Within HSE06 on r²SCAN geometries, Ti-doped β-Ga2O3 (C2/m, 8.33% of Ga sites substituted, 3.2×10²¹ cm⁻³) (neutral dopant in a periodic supercell, site coordinated by 6 O, undoped r2SCAN lattice parameters, without SOC) (remark: not checked against measurements) is found to have a calculated mean energy of the majority-spin Ti d level in the gap (above the valence band edge) of 2.99 eV, a calculated bottom of the majority-spin Ti d level in the gap (above the valence band edge) of 2.89 eV, a calculated top of the majority-spin Ti d level in the gap (above the valence band edge) of 3.03 eV, a filling of the majority-spin Ti d level in the gap of 100 % and a share on Ti of the majority-spin Ti d level in the gap of 88 %.